DFT results

crystal  symmetry  case  method  remark  result
OsIn3  P4_2/mnm  -  HSE  -  mean atomic volume 22.6 Å³/atom
Cd2YPt  Cmcm  -  GGA-PBEsol  -  calculated electronic band gap 0.00 eV
mercury chromite  I4_1/amd  -  evGW0@r2SCAN  -  calculated lowest direct bandgap 2.345 eV
Ru3Ag2Mn7  P3m1  -  GGA-PBEsol  -  mean atomic volume 12.3 Å³/atom
Mn2Hf2CSi2  I4/mmm  -  r²SCAN  -  electronic DOS in a window of about ±0.2 eV centered on the Fermi energy 0.500 states/eV per atom; spin polarization around the Fermi energy -6.78 %; maximum local spin moment 1.304 Bohr magnetons
Ag3PtCu2Al10  Amm2  -  PET-MAD-S 1.6 (machine-learned potential)  -  ΔH_f -0.14 eV per atom
ScHfCoNi  F-43m  +3.38% shear strain between [001] and [110]  r²SCAN  -  electronic DOS in a window of about ±0.2 eV centered on the Fermi energy 0.792 states/eV per atom; average band velocity magnitude at E_F 4.173 10⁵ m/s; E_strained − E_unstrained 2.936 meV/atom; σ_shear 1.873 GPa
In2Ga2GeO8  C2/m  -3% biaxial strain in the (001) plane, other dimensions held  GGA-PBEsol  -  calculated electronic band gap 2.08 eV
SrZrTeO6  P312  at 9 GPa  DFT-LDA  doubtful  harmonic mean of the directional hole effective masses 5.883 m₀
YFeCd5  P4/mmm  +1.6% biaxial strain in the (110) plane  PBEsol+DMFT  not the ground state  largest screened d-shell local moment in the paramagnetic phase 2.191 Bohr magnetons; largest instantaneous d-shell moment m_inst 2.408 Bohr magnetons
layered perovskite Ca3Ti2O7  -  +1.5% biaxial strain in the (001) plane, other dimensions held  rigid-ion Morse (force field)  -  E_strained − E_unstrained 6.055 meV/atom; average in-plane stress (σ_xx + σ_yy)/2 (tensile > 0) 5.194 GPa
LuNiGa5  P4/mmm  -  PBEsol+SOC  -  electronic DOS in a window of about ±0.2 eV centered on the Fermi energy 0.369 states/eV per atom
ZnWS4  P2/c  -  PET-OMAD-S (machine-learned potential)  without LO-TO splitting  top zone-centre optical mode 440 1/cm
BaIn4Bi2  C2/m  -  SG4  -  electronic DOS in a window of about ±0.2 eV centered on the Fermi energy 0.509 states/eV per atom
CoPt2Pd2  I4/mmm  at 10 GPa  DFT-LDA  -  magnetic moment per atom 0.57 μ_B/atom
Sn4SSe2Te  P4/mmm  -  GGA-PBEsol  -  lowest ω_opt(Γ) (< 0 if imaginary) -73.51 1/cm
In7P2As4Sb  R3m  -  PET-OMAD-S+D3(BJ) (machine-learned potential)  -  mean atomic volume 27.4 Å³/atom
BaSnO2  Pmmn  -  HSE  -  calculated electronic band gap 2.12 eV
HfZrS2Se2  P2/m  -  r2SCAN+D3(BJ)  -  mean atomic volume 23.9 Å³/atom
Ba2SnTe3  C2/c  +1.5% biaxial strain in the (001) plane  HSE  -  calculated lowest direct bandgap 2.360 eV; E_strained − E_unstrained 3.014 meV/atom; average in-plane stress (σ_xx + σ_yy)/2 (tensile > 0) 0.817 GPa
Rb2LiCrI6  P-3m1  -2.25% biaxial strain in the (0001) plane  HSE  -  maximum local spin moment 3.154 Bohr magnetons
Ru4Rh2NiAl7  C2/m  -  HSE  -  mean atomic volume 12.9 Å³/atom
C8H10P2  P2_1/c  -  HISS  doubtful  electron band mass 1.66 m₀
CIN  Pmmn  -  r2SCAN+D3(BJ)  -  Voigt–Reuss–Hill shear modulus 5.29 GPa; E_VRH 13.50 GPa; ν_H 0.276